Computed values

## Sc3SeS2(001) (space group Immm, orthorhombic), 11.1 Å film
HSE06 hybrid DFT results
computed E_gap: 0.00 eV

## Sc8GaB18 (space group C2/m, monoclinic), close pair
GGA-PBEsol results
DOS near EF (about ±0.4 eV): 0.268 states/eV per atom
pair association energy (negative favors association): 0.078 eV

## Ba2ZnNAs (space group P21/m), (010) surface, 4.1 Å film
HSE06 hybrid DFT results
computed lowest direct band-gap energy E_dir: 1.341 eV

## rhombohedral barium bismuthate, copper on the bismuth site (CuBi) (site 2 of 2), 1 in 6
r2SCAN+rVV10 results
remark: doubtful: it includes the strain energy of another functional's geometry
ΔE_sub: 1.84 eV

## PtTe (space group R-3m, rhombohedral), niobium on the platinum site (NbPt), 1 in 14
rVV10 results
DOS near EF (about ±0.4 eV): 0.518 states/eV per atom

## V2CSn MAX phase(11-20) (space group P6_3/mmc, hexagonal), 7.7 Å film
rev-vdW-DF2 results
DOS near EF (about ±0.2 eV): 0.876 states/eV per atom

## Ti3C2Si MAX phase, magnesium on the silicon site (MgSi), 1 in 8
r2SCAN meta-GGA results
lattice parameter a: 3.074 Å
unit cell dimension c: 17.89 Å
average bond length at the dopant site (6 nearest neighbors): 2.813 Å
volume change per atom: 1.308 %

## Na2UF6 (space group P-3, trigonal)
r2SCAN meta-GGA results
maximum site-projected spin moment: 1.677 μB